First-principles data

We ran r2SCAN+rVV10 on Li2Mg(SeO3)2 [No. 147] and found that its exfoliation energy is 14.5 meV/Å², its exfoliation energy is 29 meV/atom, its exfoliation energy from a better stacking is 15.2 meV/Å² and its layer ionisation energy is 5.92 eV. We ran DFT-HSE06 on a nearest-neighbor H_i–Ti_Hf pair in monoclinic hafnia and found that its binding energy (positive if they attract) (Ti_Hf(0) + H_i(+1) → Ti_Hf–H_i(+1)) is 0.19 eV, its binding energy (positive if they attract) (Ti_Hf(-1) + H_i(+1) → Ti_Hf–H_i(0)) is 0.59 eV, its binding energy (positive if they attract) (Ti_Hf(-1) + H_i(-1) → Ti_Hf–H_i(-2)) is -0.08 eV and its binding energy (positive if they attract) (Ti_Hf(-2) + H_i(-1) → Ti_Hf–H_i(-3)) is -0.25 eV. When the (100) surface of α-NbO2 [I41/a] (ending in O over O and Nb, from the bulk band edges) is calculated with DFT-HSE06, the electron affinity is 3.54 eV. We ran DFT-r2SCAN on the (100) surface of FeCo3 [Fm-3m] (ending in FeCo over 2 Co) and found that its work function is 3.86 eV. When the Cr_Mg defect in trirutile magnesium tantalate is calculated with r2SCAN with HSE06 band edges, the emission width at 300 K (electron capture at charge +2) is 0.65 eV. We ran DFT-HSE06 on the (110) surface of Ba2CaWO6 (barium calcium tungstate) [No. 87] (half a plane of Ba termination above O, from the bulk band edges) and found that its electron affinity is 0.57 eV. We ran DFT-r2SCAN on a neutral Nb vacancy in Nb12O29 [C2/m] (site 4i at 0.07 0 0.6, Nb-rich) and found that its unrelaxed formation energy is 11.73 eV. When the (11-20) surface of ZnAlAsSe [No. 160] (ZnAlAsSe termination above ZnAlAsSe) is calculated with DFT-r2SCAN, the surface energy is 0.64 J/m².